Within r2SCAN, ZrCuSiP(100) (#129) (terminated by ZrCuSiP over ZrCuSiP) is found to have an E_surf of 1.9 J m⁻².
Within r2SCAN, Sr5Pd2In(001) (#140) (terminated by half a plane of In over 2 Sr) is found to have a displacement of surface indium atoms away from the middle of the slab of -0.38 Å.
Within r²SCAN with HSE06 band edges, Fe on Nb's site in Ba4Nb2TeO12 (R3m) (site 3a at 0 0 0.29) is found to have a number of unpaired electrons in the 0 charge state of 3, a number of unpaired electrons in the -1 charge state of 4, a number of unpaired electrons in the -2 charge state of 5 and a number of unpaired electrons in the -4 charge state of 5.
A Sn-on-Ca antisite (SnCa) in Ca2SnO4 (calcium orthostannate) (#74) (4a site (0, 0, 0), most favorable growth conditions for the defect) was studied in r²SCAN with HSE06 band edges (remark: further charges may be stable), where its energy of formation for net charge +2 with the electron chemical potential at the VBM equals -5.34 eV.
Al2AsP(001) (#115) (terminated by half a plane of Al over As, from the bulk band edges) was studied in HSE06, where its valence band maximum below the vacuum level equals 5.7 eV.
LuNi2O4(111) (#227) (terminated by half a plane of Ni over O) was studied in r2SCAN, where its mean E_surf equals 1.45 J m⁻² and its mean tensile surface stress averaged over in-plane directions equals 0.4 N/m.
Ga at the Al position neighboring the H interstitial (Ga(Al)–H(i)) in θ-alumina (#12) was studied in HSE06, where its (-1/+1) charge transition level above the VBM equals 4.33 eV and its (-1/+1) charge transition level below the CBM equals 2.24 eV.
N at the O position neighboring Si at the Ge position (NO–SiGe) in tetragonal germanium dioxide was studied in HSE06 (remark: N_O–Si_Ge(+5) may not be converged), where its M_tot (q = +5) equals 0 Bohr magnetons.
Si on Hf's site next to Si on Hf's site in HfZrO4 (Pc) (an ordered alloy) was studied in r2SCAN, where its metastable (-1/0) charge transition level above the VBM equals 4.42 eV.
Within r²SCAN+rVV10 with HSE06 band edges, Cr on Zn's site in Sr2ZnP2 (Cmc21) is found to have an emission linewidth at 300 K for electron capture by the 0 charge state of 0.30 eV.
Within r2SCAN, BaZn5(001) (#63) (terminated by half a plane of Zn over BaZn3) is found to have a displacement of surface zinc atoms away from the middle of the slab of -0.29 Å.
Within r2SCAN, Mg3ZnO4(11-1) (#8) (terminated by MgZnO2 over Mg2O2 and, on the other side, terminated by Mg2O2 over MgZnO2) is found to have a mean E_surf of 1.39 J m⁻², a height of occupied surface states above the valence-band maximum (VBM) of 0.29 eV and a mean tensile surface stress averaged over in-plane directions of -0.7 N/m.